Relaxed structures from a DFT study of these cases:
- an O vacancy with added 2 H near the interface of La-doped HfO2/SiO2 on Si(001)
- an O vacancy near the interface of La-doped HfO2/SiO2 on Si(001)

They can include metastable forms and reference structures, such as a clean host or a free molecule. Learned potentials proposed many of the starting structures, and made any amorphous part.

A periodic cell (H6Hf29La4O127Si122, charge +2), relaxed in r2SCAN:
288
Lattice="10.8885 0 0 0 10.8885 0 -0.2157 0.2866 38.3443" pbc="T T T"
Si 7.321 1.519 0.143
Si 6.406 6.609 0.323
Si 3.538 9.492 0.282
Si 1.622 7.034 0.441
Si 9.231 3.976 0.465
Si 4.275 4.363 0.508
Si 9.929 10.053 0.481
Si 0.673 0.974 0.605
Si 5.504 2.639 1.496
Si 5.301 8.335 1.515
Si 10.853 8.22 1.64
Si 7.994 5.516 1.702
Si 2.486 0.049 1.772
Si 8.227 0.098 1.78
Si 10.738 2.791 1.818
Si 2.748 5.538 1.84
Si 4.021 1.423 2.941
Si 6.709 4.064 3.039
Si 9.427 6.885 2.987
Si 6.713 9.604 2.955
Si 1.3 4.154 3.078
Si 4.062 6.988 3.099
Si 9.423 1.487 3.241
Si 1.238 9.538 3.161
Si 5.351 0.064 4.352
Si 2.683 2.776 4.386
Si 5.382 5.51 4.389
Si 10.79 5.529 4.389
Si 8.069 8.241 4.359
Si 10.799 0.059 4.497
Si 8.034 2.821 4.526
Si 2.648 8.236 4.495
Si 1.322 1.424 5.797
Si 6.67 1.409 5.803
Si 4.001 4.164 5.76
Si 9.453 4.186 5.805
Si 1.263 6.856 5.799
Si 6.756 6.858 5.763
Si 4.023 9.618 5.793
Si 9.41 9.578 5.787
Si 10.818 2.798 7.136
Si 2.633 5.492 7.142
Si 5.38 8.225 7.125
Si 10.794 8.237 7.147
Si 8.063 10.939 7.143
Si 2.669 0.069 7.175
Si 5.334 2.801 7.151
Si 8.105 5.533 7.174
Si 3.996 1.445 8.541
Si 9.438 1.422 8.488
Si 1.284 4.142 8.518
Si 6.725 4.148 8.509
Si 4.009 6.861 8.49
Si 9.46 6.892 8.538
Si 1.284 9.586 8.518
Si 6.724 9.585 8.515
Si 5.39 0.087 9.87
Si 10.823 0.094 9.863
Si 2.616 2.781 9.899
Si 8.059 2.754 9.87
Si 5.366 5.511 9.873
Si 10.829 5.519 9.872
Si 2.651 8.203 9.873
Si 8.085 8.242 9.888
Si 4.006 4.127 11.227
Si 9.456 4.12 11.168
Si 6.733 6.866 11.247
Si 4.027 9.603 11.185
Si 9.444 9.643 11.208
Si 1.266 1.437 11.293
Si 6.699 1.431 11.315
Si 1.314 6.833 11.275
Si 8.091 5.416 12.534
Si 10.814 8.277 12.521
Si 10.756 2.83 12.631
Si 2.677 5.416 12.648
Si 5.378 8.278 12.572
Si 2.703 10.945 12.577
Si 8.124 10.98 12.646
Si 5.273 2.783 12.685
Si 9.481 6.819 13.782
Si 4.053 6.869 13.901
Si 1.299 9.626 13.89
Si 6.705 4.141 13.984
Si 6.747 9.617 13.986
Si 3.909 1.404 14.128
Si 9.416 1.504 14.062
Si 1.302 4.044 14.083
Si 0.315 0.453 15.133
Si 0.232 5.829 15.139
Si 7.931 7.923 15.104
Si 2.47 8.03 15.147
Si 5.642 5.798 15.256
Si 5.604 0.292 15.35
Si 1.992 2.155 15.445
Si 7.767 2.605 15.425
O 1.335 6.945 15.623
O 6.815 6.883 15.723
O 6.686 1.431 15.858
O 8.873 8.432 16.372
H 5.044 5.255 16.506
H -0.06 10.845 16.478
O 10.493 5.382 16.595
O 3.157 8.544 16.552
O 5.005 10.482 16.723
O 8.209 3.36 16.836
O 2.057 2.31 17.141
Si 3.772 9.732 17.428
O 2.6 10.749 17.834
Si 8.901 8.323 17.951
Si 10.56 5.631 18.154
Si 1.904 1.223 18.349
Si 8.201 3.949 18.331
O 7.318 5.297 18.523
O 7.444 7.96 18.538
O 9.912 7.118 18.556
O 9.427 9.712 18.565
O 0.333 0.868 18.693
O 9.695 4.433 18.814
O 4.317 9.086 18.833
O 1.135 5.637 18.863
O 5.275 6.634 19.28
Si 6.905 6.633 19.325
O 7.659 2.832 19.35
Si 10.289 10.718 19.492
O 2.561 1.646 19.78
Si 4.32 7.806 19.835
O 5.868 1.016 20.093
Si 2.055 5.726 20.178
O 2.861 7.143 20.19
O 3.129 4.532 20.311
O 0.353 9.617 20.307
Si 6.642 2.37 20.499
O 9.337 0.549 20.557
O 5.611 3.596 20.811
O 7.495 6.817 20.84
O 2.922 9.816 20.975
O 5.167 8.479 21.077
Hf 4.795 10.595 21.117
La 10.012 7.578 21.22
O 0.566 3.115 21.326
Si 4.309 4.312 21.43
H 9.537 4.897 21.351
O 0.975 5.677 21.473
Si 1.448 9.817 21.54
Hf 2.149 1.998 21.693
O 8.508 9.13 21.815
O 7.482 2.147 21.904
Si -0.065 4.422 21.953
O 4.746 5.693 22.103
Hf 8.349 0.244 22.233
O 1.106 0.335 22.276
O 3.919 0.939 22.345
Hf 6.777 8.215 22.372
O 1.052 8.551 22.454
O 6.306 10.379 22.491
O 3.573 3.385 22.551
H 2.739 7.256 22.712
O 10.396 4.175 23.491
O 7.123 6.546 23.55
O 9.598 0.613 23.648
O 2.762 6.981 23.639
O 10.047 7.296 23.575
La 7.63 3.86 23.711
O 5.195 8.264 23.822
O 1.89 2.069 23.942
Hf 4.839 6.327 23.987
Hf 4.011 1.848 24.184
O 7.565 9.079 24.348
O 5.94 2.205 24.504
Hf 0.959 7.875 24.45
Hf 0.496 0.829 24.587
O 5.83 4.675 24.77
Hf 8.563 7.423 24.916
O 1.263 9.879 24.911
O 4.015 10.864 24.996
Hf 5.787 9.833 25.108
O 0.897 5.95 25.247
Hf 10.743 4.265 25.54
O 8.941 5.391 25.49
O 10.336 2.219 25.71
O 4.123 6.172 25.848
O 3.844 2.764 26.038
O 9.892 8.325 26.144
O 2.11 7.948 26.256
O 7.752 3.083 26.393
Hf 5.783 3.364 26.373
Hf 2.728 9.875 26.506
O 6.643 10.981 26.533
O 4.808 8.8 26.551
O 1.733 0.844 26.654
O 7.393 7.329 26.746
O 1.518 4.016 26.816
Hf 2.308 5.984 26.77
Hf 5.37 6.971 27.346
O 6.233 5.06 27.428
Hf 9.171 1.987 27.462
O 9.907 4.158 27.492
Hf 8.248 5.436 27.497
Hf 3.02 2.002 27.736
O 9.684 10.919 27.66
Hf 9.02 8.78 27.931
O 3.99 10.979 27.911
O 5.184 2.372 28.336
O 3.764 5.994 28.268
Hf 6.125 0.363 28.391
O 1.035 6.185 28.354
O 1.719 9.572 28.389
O 9.184 6.821 28.621
O -0.146 2.169 28.765
Hf 0.659 4.122 28.817
O 7.608 1.774 28.92
O 7.381 9.582 28.875
O 2.498 3.408 29.136
Hf 0.334 11.053 29.136
O 5.752 7.26 29.283
O 8.075 4.646 29.385
O 10.322 9.164 29.418
O 2.227 0.958 29.54
Hf 1.149 7.764 29.704
O 3.215 8.045 29.812
Hf 3.231 10.073 29.934
Hf 6.723 3.353 30.097
O 5.252 10.294 30.054
Hf 4.12 6.194 30.223
O 5.06 4.397 30.412
O -0.1 4.691 30.636
Hf 6.453 8.693 30.591
O 2.131 5.822 30.784
Hf 9.059 5.952 30.796
O 8.094 7.683 30.828
O 10.69 7.194 31.003
O -0.145 0.565 31.111
O 1.468 9.325 31.126
La 3.487 2.398 31.165
O 6.029 2.018 31.525
O 1.135 2.946 31.697
O 5.126 7.466 31.698
O 7.784 4.307 31.782
Si 1.298 4.735 31.788
O 3.332 10.947 31.808
La 9.736 9.004 32.01
Si -0.001 1.824 32.133
O 9.397 2.401 32.196
O 7.221 9.622 32.407
O 2.899 4.355 32.501
O 9.213 6.563 32.889
Si 8.431 3.418 32.997
Hf 2.281 9.744 33.045
O 0.615 5.28 33.129
Si 5.972 1.969 33.171
Si 4.618 7.467 33.263
O 3.085 7.964 33.26
O 4.767 3.053 33.494
O 0.478 1.366 33.626
O 5.713 0.471 33.704
Si 3.946 4.479 33.748
O 4.77 5.885 33.666
O 7.325 2.558 33.793
O 0.294 9.768 33.819
Si 6.453 9.892 33.835
Si 10.092 5.634 33.863
O 5.481 8.592 34.049
O 9.265 4.248 34.072
O 3.035 10.687 34.59
Si 0.016 11.126 34.741
O 9.389 0.561 35.191
O 3.254 4.463 35.163
O 7.374 9.939 35.165
O 10.443 6.204 35.315
Si 2.6 0.433 36.002
O 2.733 2.049 35.962
O 0.975 11.039 36.029
Si 8.225 10.857 36.217
Si 2.483 3.605 36.299
O 0.942 4.107 36.266
Si 0.071 5.434 36.655
O 7.229 1.008 36.993
O 3.441 10.655 37.216
O 9.049 9.999 37.317
O 0.948 6.516 37.443
H 6.831 7.413 37.429
O 9.683 4.986 37.508
H 0.832 1.816 37.636
O 3.149 3.952 37.698
O 8.014 3.125 38.185
O 5.077 5.76 38.184
O 2.395 8.494 38.206

A periodic cell (H6Hf29La4O127Si122, charge +2), relaxed in r2SCAN:
288
Lattice="10.8885 0 0 0 10.8885 0 -0.2157 0.2866 38.3443" pbc="T T T"
Si 7.357 1.488 0.142
Si 6.433 6.584 0.323
Si 3.574 9.465 0.299
Si 9.258 3.951 0.472
Si 4.309 4.334 0.517
Si 1.664 7.007 0.464
Si 9.966 10.026 0.493
Si 0.704 0.949 0.609
Si 5.541 2.614 1.5
Si 5.333 8.31 1.522
Si 8.02 5.494 1.703
Si -0.001 8.195 1.65
Si 2.516 0.028 1.776
Si 8.26 0.074 1.784
Si 10.769 2.768 1.82
Si 2.788 5.512 1.857
Si 4.048 1.406 2.942
Si 6.736 4.045 3.042
Si 9.451 6.865 2.987
Si 6.741 9.585 2.958
Si 1.325 4.135 3.082
Si 4.095 6.97 3.109
Si 9.45 1.468 3.242
Si 1.267 9.521 3.166
Si 5.377 0.047 4.35
Si 2.709 2.758 4.386
Si 5.411 5.491 4.393
Si 10.814 5.512 4.388
Si 8.095 8.223 4.359
Si 10.825 0.043 4.498
Si 8.061 2.804 4.525
Si 2.676 8.22 4.497
Si 1.344 1.41 5.795
Si 6.693 1.396 5.798
Si 4.023 4.15 5.757
Si 9.476 4.172 5.802
Si 1.285 6.843 5.795
Si 6.78 6.844 5.763
Si 4.048 9.605 5.791
Si 9.432 9.565 5.784
Si 5.355 2.787 7.145
Si 10.84 2.786 7.13
Si 2.654 5.48 7.136
Si 5.402 8.212 7.121
Si 10.816 8.225 7.141
Si 8.085 10.927 7.137
Si 2.691 0.056 7.17
Si 8.127 5.518 7.17
Si 4.015 1.436 8.533
Si 9.456 1.414 8.478
Si 1.302 4.133 8.51
Si 6.741 4.138 8.502
Si 4.025 6.854 8.483
Si 9.479 6.881 8.528
Si 1.303 9.577 8.511
Si 6.744 9.575 8.507
Si -0.047 0.089 9.85
Si 5.405 0.077 9.859
Si 8.075 2.745 9.858
Si 2.632 2.772 9.887
Si -0.04 5.514 9.861
Si 5.379 5.503 9.863
Si 2.667 8.196 9.866
Si 8.104 8.231 9.875
Si 9.471 4.117 11.149
Si 4.01 4.125 11.215
Si 6.745 6.863 11.231
Si 4.04 9.599 11.178
Si 9.464 9.634 11.188
Si 1.283 1.431 11.281
Si 6.71 1.423 11.298
Si 1.326 6.831 11.267
Si 8.109 5.42 12.51
Si -0.056 8.281 12.513
Si 10.773 2.83 12.608
Si 2.68 5.414 12.641
Si 5.389 8.271 12.559
Si 2.714 10.94 12.572
Si 8.136 10.964 12.616
Si 5.279 2.779 12.659
Si 9.488 6.831 13.763
Si 6.714 4.141 13.938
Si 4.059 6.866 13.89
Si 1.318 9.621 13.896
Si 9.434 1.487 14.013
Si 6.761 9.611 13.966
Si 3.913 1.413 14.113
Si 1.294 4.054 14.077
Si 0.323 0.457 15.12
Si 0.223 5.846 15.133
Si 7.934 7.919 15.099
Si 5.649 5.785 15.226
Si 2.486 8.021 15.16
Si 5.619 0.297 15.312
Si 7.785 2.591 15.34
Si 1.99 2.171 15.427
O 1.345 6.939 15.634
O 6.811 6.877 15.704
O 6.704 1.434 15.815
O 8.865 8.413 16.378
H 5.043 5.224 16.463
H -0.071 10.868 16.466
O 10.42 5.437 16.572
O 3.186 8.532 16.569
O 8.267 3.359 16.728
O 5.033 10.481 16.689
O 2.035 2.349 17.123
Si 3.782 9.77 17.392
O 2.602 10.792 17.739
Si 8.887 8.347 17.961
Si 10.492 5.668 18.134
Si 8.144 3.973 18.199
Si 1.911 1.242 18.314
O 7.215 5.303 18.309
O 7.418 7.988 18.537
O 9.409 9.755 18.525
O 9.881 7.147 18.587
O 0.364 0.849 18.698
O 9.594 4.48 18.784
O 1.092 5.629 18.783
O 4.29 9.204 18.857
O 5.185 6.693 19.108
O 7.538 2.851 19.182
Si 6.816 6.61 19.168
Si 10.288 10.712 19.483
O 2.604 1.653 19.736
Si 4.274 7.848 19.759
O 5.735 0.994 19.915
O 3.191 4.666 20.135
Si 2.035 5.784 20.066
O 2.799 7.223 20.097
Si 6.564 2.296 20.322
O 0.297 9.6 20.338
O 9.355 0.604 20.519
O 5.575 3.57 20.742
O 7.332 6.6 20.712
O 2.848 9.862 21.027
O 5.092 8.444 21.052
Hf 4.735 10.596 21.05
O 0.582 3.105 21.254
Si 4.235 4.298 21.316
H 9.602 4.886 21.333
O 1.016 5.685 21.395
La 9.934 7.518 21.391
Hf 2.14 1.951 21.646
O 8.458 9.18 21.641
Si 1.366 9.825 21.582
O 7.437 2.118 21.697
Si 0.023 4.419 21.927
O 4.872 5.565 22.115
Hf 8.335 0.286 22.169
O 1.051 0.359 22.312
O 3.949 0.99 22.322
Hf 6.77 8.278 22.293
O 6.294 10.391 22.345
O 3.386 3.456 22.391
O 0.981 8.606 22.542
La 7.217 4.513 22.608
H 2.407 7.363 22.719
O 7.791 6.738 23.088
O 10.545 4.233 23.467
O 9.6 0.541 23.608
O 2.575 7 23.603
O 10.131 7.287 23.66
O 5.293 8.105 23.824
O 1.962 2.054 23.953
O 5.726 2.783 23.993
Hf 4.503 6.366 23.953
Hf 3.988 1.82 24.2
O 7.551 9.095 24.275
Hf 0.47 0.85 24.545
O 6.196 5.274 24.515
Hf 0.848 7.969 24.636
Hf 8.557 7.417 24.908
O 1.309 9.965 24.995
O 4.226 10.861 24.98
O 0.835 5.993 25.344
Hf 5.868 9.718 25.264
Hf 10.655 4.301 25.514
O 8.95 5.479 25.595
O 10.372 2.212 25.698
Hf 5.981 3.702 25.822
O 4.076 5.854 25.81
O 9.971 8.388 26.042
O 4.245 2.677 26.181
O 7.643 2.864 26.325
O 2.159 7.928 26.305
O 4.738 8.655 26.518
Hf 2.773 9.879 26.577
O 1.938 0.9 26.704
O 6.718 10.813 26.663
O 1.457 4.017 26.79
Hf 2.261 5.929 26.815
O 7.423 7.499 26.759
O 6.342 5.098 27.304
Hf 9.135 1.973 27.412
Hf 5.37 6.886 27.355
O 9.823 4.098 27.52
Hf 8.329 5.54 27.6
O 9.729 10.908 27.619
Hf 3.231 1.966 27.845
Hf 9.036 8.867 27.887
O 4.102 10.873 27.929
O 3.798 5.944 28.262
O 1.046 6.121 28.417
O 1.739 9.575 28.386
Hf 6.171 0.333 28.543
O 9.294 6.94 28.569
O 10.725 2.13 28.77
Hf 0.658 4.029 28.809
O 7.64 1.8 28.921
O 5.063 2.11 29.046
O 7.486 9.604 29.028
O 2.511 3.385 29.123
Hf 0.375 11.068 29.141
O 5.784 7.244 29.253
O 10.348 9.189 29.423
O 8.022 4.732 29.459
O 2.291 0.914 29.561
Hf 1.121 7.744 29.706
O 3.202 7.997 29.77
Hf 3.259 10.015 29.976
O 5.282 10.192 30.123
Hf 6.729 3.307 30.166
Hf 4.118 6.169 30.236
O 5.124 4.436 30.492
O -0.056 4.641 30.643
Hf 6.501 8.614 30.632
O 2.176 5.78 30.83
Hf 9.099 5.864 30.937
O 8.121 7.573 30.874
O 10.711 7.166 31.044
O -0.085 0.528 31.127
O 1.506 9.265 31.148
La 3.598 2.332 31.175
O 6.127 1.999 31.639
O 1.183 2.893 31.706
O 5.123 7.425 31.706
Si 1.355 4.667 31.804
O 3.368 10.879 31.845
O 7.876 4.225 31.864
La 9.764 9 31.992
Si 0.068 1.77 32.169
O 9.452 2.301 32.298
O 7.264 9.567 32.434
O 2.948 4.287 32.529
O 9.248 6.486 32.96
Si 8.501 3.338 33.092
O 0.659 5.218 33.14
Hf 2.307 9.692 33.076
Si 6.034 1.939 33.273
Si 4.642 7.418 33.286
O 3.11 7.915 33.3
O 0.572 1.293 33.649
O 4.82 3.013 33.575
O 4.806 5.842 33.694
O 5.765 0.426 33.763
Si 3.982 4.434 33.779
O 0.311 9.708 33.838
O 7.384 2.518 33.916
Si 10.16 5.568 33.914
Si 6.495 9.841 33.864
O 9.354 4.175 34.15
O 5.519 8.541 34.061
O 3.077 10.632 34.615
Si 0.062 11.068 34.762
O 9.435 0.524 35.203
O 3.274 4.435 35.19
O 7.426 9.879 35.188
O 10.525 6.172 35.344
Si 2.64 0.389 36.02
O 2.766 2.006 35.978
O 1.017 10.978 36.054
Si 8.269 10.817 36.226
Si 2.516 3.561 36.32
O 0.972 4.054 36.304
Si 0.121 5.394 36.687
O 7.271 0.972 36.997
O 3.489 10.626 37.235
O 9.092 9.965 37.331
H 6.855 7.39 37.429
O 9.714 4.967 37.522
O 1.002 6.466 37.48
H 0.852 1.784 37.635
O 3.18 3.907 37.721
O 8.044 3.099 38.186
O 5.102 5.736 38.187
O 2.428 8.469 38.222

A periodic cell (H6Hf29La4O127Si122, charge +2), relaxed in r2SCAN:
288
Lattice="10.8885 0 0 0 10.8885 0 -0.2157 0.2866 38.3443" pbc="T T T"
Si 7.356 1.461 0.139
Si 6.379 6.534 0.308
Si 3.568 9.433 0.3
Si 9.257 3.923 0.455
Si 1.665 6.977 0.509
Si 9.954 9.998 0.505
Si 0.681 0.929 0.597
Si 4.271 4.285 0.575
Si 5.546 2.588 1.522
Si 5.321 8.281 1.523
Si 8.006 5.475 1.673
Si 10.876 8.175 1.665
Si 2.508 0.019 1.756
Si 8.249 0.055 1.79
Si 10.757 2.751 1.819
Si 2.781 5.496 1.911
Si 4.03 1.393 2.944
Si 6.735 4.039 3.043
Si 9.423 6.85 2.981
Si 6.721 9.571 2.956
Si 1.298 4.12 3.098
Si 4.089 6.968 3.134
Si 9.435 1.46 3.244
Si 1.258 9.52 3.163
Si 5.356 0.035 4.351
Si 2.691 2.748 4.391
Si 5.407 5.485 4.401
Si 10.785 5.506 4.392
Si 8.076 8.215 4.357
Si 10.812 0.039 4.497
Si 8.05 2.8 4.531
Si 2.66 8.224 4.506
Si 1.325 1.409 5.801
Si 6.671 1.394 5.794
Si 4.004 4.149 5.756
Si 9.454 4.173 5.812
Si 1.259 6.844 5.792
Si 6.764 6.845 5.77
Si 4.028 9.608 5.801
Si 9.411 9.563 5.778
Si 5.333 2.789 7.143
Si 10.822 2.792 7.134
Si 2.632 5.484 7.132
Si 5.383 8.215 7.126
Si 10.792 8.229 7.14
Si 8.063 10.929 7.132
Si 2.671 0.063 7.177
Si 8.107 5.524 7.178
Si 3.99 1.449 8.538
Si 9.43 1.423 8.473
Si 1.28 4.144 8.512
Si 6.712 4.147 8.499
Si 3.997 6.863 8.481
Si 9.453 6.894 8.533
Si 1.277 9.587 8.507
Si 6.719 9.586 8.51
Si 10.819 0.106 9.843
Si 5.379 0.09 9.862
Si 2.608 2.788 9.894
Si 8.047 2.757 9.85
Si 5.349 5.513 9.858
Si 10.825 5.53 9.861
Si 2.639 8.212 9.861
Si 8.078 8.247 9.88
Si 9.44 4.131 11.138
Si 3.982 4.148 11.221
Si 6.707 6.878 11.226
Si 4.003 9.62 11.178
Si 9.441 9.661 11.182
Si 1.252 1.448 11.284
Si 6.682 1.444 11.295
Si 1.299 6.856 11.265
Si 8.076 5.435 12.495
Si 10.81 8.315 12.508
Si 8.116 0.107 12.607
Si 10.738 2.853 12.603
Si 2.651 5.448 12.642
Si 5.347 8.288 12.554
Si 2.681 10.961 12.582
Si 5.25 2.798 12.661
Si 9.45 6.863 13.729
Si 6.684 4.168 13.935
Si 4.013 6.903 13.907
Si 6.73 9.638 13.931
Si 1.281 9.651 13.917
Si 9.401 1.521 14.021
Si 3.875 1.445 14.119
Si 1.255 4.093 14.062
Si 0.293 0.503 15.129
Si 0.171 5.882 15.11
Si 7.893 7.945 15.064
Si 5.612 5.81 15.216
Si 2.439 8.053 15.198
Si 5.595 0.314 15.281
Si 7.744 2.622 15.35
Si 1.944 2.229 15.424
O 6.771 6.91 15.682
O 1.293 6.963 15.65
O 6.67 1.45 15.797
O 8.832 8.44 16.327
H 5.015 5.241 16.454
O 10.306 5.461 16.514
H -0.093 10.943 16.486
O 3.126 8.576 16.617
O 5.045 10.455 16.647
O 8.179 3.371 16.762
O 1.949 2.454 17.112
Si 3.752 9.851 17.369
O 2.616 10.937 17.621
Si 8.868 8.417 17.913
Si 10.403 5.715 18.073
Si 8.053 4.058 18.2
O 7.157 5.419 18.234
Si 1.929 1.341 18.309
O 9.431 9.835 18.394
O 9.815 7.192 18.538
O 7.394 8.108 18.511
O 1.03 5.7 18.648
O 0.435 0.847 18.787
O 9.511 4.551 18.77
O 4.212 9.382 18.892
O 5.127 6.868 18.97
Si 6.746 6.729 19.079
O 7.371 3.03 19.237
Si 10.285 10.694 19.456
O 2.688 1.778 19.678
Si 4.211 7.963 19.694
O 5.679 0.975 19.807
O 3.28 4.829 19.816
Si 2.058 5.879 19.846
O 2.71 7.368 19.918
Si 6.439 2.285 20.303
O 0.219 9.504 20.288
O 9.325 0.588 20.462
O 7.168 6.66 20.65
O 5.33 3.444 20.789
O 2.644 10.257 21.032
Hf 4.693 10.672 21.027
O 4.915 8.503 21.069
Si 4.056 4.363 21.153
O 1.202 5.623 21.254
O 0.619 2.923 21.401
La 9.837 7.227 21.416
Hf 2.12 1.581 21.614
O 7.333 2.076 21.646
O 8.472 9.119 21.591
Si 1.209 9.748 21.567
H 9.319 5.011 21.756
O 4.703 5.566 22.025
Hf 8.301 0.251 22.102
O 2.858 3.741 22.116
Si 1.166 4.212 22.147
Hf 6.734 8.319 22.22
O 6.296 10.392 22.175
O 0.744 0.23 22.331
La 7.177 4.573 22.331
O 4.003 1.116 22.367
O 1.058 8.491 22.515
H 2.252 7.142 22.817
O 7.762 6.764 23.008
O 9.428 0.598 23.647
O 0.572 4.385 23.608
O 2.5 6.85 23.712
O 10.155 7.211 23.655
O 1.985 1.889 23.81
O 5.313 8.067 23.844
Hf 4.496 6.336 23.916
O 5.525 2.65 24.043
O 7.579 9.117 24.13
O 6.169 5.201 24.348
Hf 0.362 0.835 24.432
Hf 3.897 1.606 24.51
Hf 0.787 8.034 24.683
Hf 8.539 7.371 24.808
O 1.272 10.03 25.021
O 4.457 10.662 25.049
Hf 6.084 9.455 25.44
Hf -0.141 4.367 25.48
O 8.913 5.437 25.556
O 0.622 6.201 25.639
O 10.454 2.257 25.667
Hf 6.082 3.669 25.696
O 4.091 5.875 25.802
O 9.869 8.549 25.889
O 4.419 2.731 26.328
O 7.708 2.792 26.297
O 2.167 7.988 26.274
O 2.449 1.022 26.378
O 7.152 7.75 26.435
Hf 2.915 9.876 26.533
O 4.651 8.604 26.639
O 1.502 4.101 26.744
Hf 2.274 6.001 26.806
O 7.029 10.526 26.872
O 6.44 5.121 27.202
Hf 5.362 6.84 27.337
Hf 9.226 2.021 27.398
O 9.904 4.099 27.553
Hf 8.399 5.462 27.599
O 9.845 10.983 27.585
Hf 8.922 9.086 27.711
Hf 3.428 1.939 27.909
O 4.234 10.833 28.002
O 9.141 7.119 28.199
O 3.79 5.921 28.266
O 1.793 9.671 28.32
O 1.095 6.136 28.481
Hf 6.293 0.28 28.671
O -0.033 2.131 28.758
Hf 0.774 4.037 28.829
O 7.73 1.816 28.949
O 2.609 3.355 29.086
O 5.166 2.065 29.154
O 5.79 7.224 29.236
Hf 0.399 11.075 29.227
O 10.313 9.207 29.288
O 7.607 9.649 29.251
O 8.088 4.752 29.514
O 2.337 0.909 29.554
Hf 1.03 7.864 29.564
O 3.101 7.956 29.837
Hf 3.304 9.999 29.943
Hf 6.781 3.298 30.216
Hf 4.095 6.129 30.23
O 5.327 10.112 30.182
O 5.166 4.42 30.524
O -0.031 4.569 30.648
Hf 6.538 8.512 30.654
O 8.163 7.441 30.825
O 2.324 5.418 30.905
O -0.136 7.134 30.948
O 1.411 9.404 31.037
Hf 9.163 5.77 31.063
O 10.645 0.537 31.152
La 3.626 2.35 31.227
O 6.188 1.976 31.681
O 1.178 2.78 31.693
O 5.116 7.357 31.707
O 3.38 10.867 31.816
Si 1.349 4.51 31.888
La 9.738 8.973 31.928
O 7.886 4.207 31.953
Si 0.044 1.72 32.225
O 9.507 2.373 32.483
O 7.279 9.441 32.48
O 2.806 4.081 32.826
O 9.279 6.562 33.018
Hf 2.272 9.703 33.022
O 0.524 5.107 33.128
Si 8.478 3.355 33.228
O 3.06 7.915 33.206
Si 6.061 1.885 33.31
Si 4.582 7.378 33.266
O 4.854 2.967 33.601
O 0.605 1.169 33.655
O 4.699 5.804 33.692
O 5.787 0.359 33.756
O 0.278 9.613 33.812
Si 3.977 4.353 33.904
Si 6.48 9.755 33.885
O 7.385 2.469 34.004
Si 10.126 5.598 33.989
O 5.457 8.488 34.066
O 9.211 4.286 34.297
O 3.047 10.587 34.587
Si 0.044 10.955 34.765
O 9.418 0.43 35.191
O 7.385 9.803 35.227
O 3.486 4.353 35.408
O 10.6 6.198 35.382
Si 2.62 0.318 36.013
O 2.736 1.936 36.003
O 1.002 10.873 36.056
Si 8.248 10.755 36.237
O 1.026 4.044 36.251
Si 2.544 3.488 36.402
Si 0.167 5.359 36.704
O 7.268 0.935 36.996
O 3.489 10.553 37.211
O 9.075 9.92 37.349
H 6.774 7.332 37.396
O 9.745 4.903 37.498
O 1.038 6.396 37.54
H 0.783 1.753 37.604
O 3.076 3.781 37.873
O 8.038 3.073 38.172
O 5.036 5.684 38.195
O 2.413 8.439 38.245
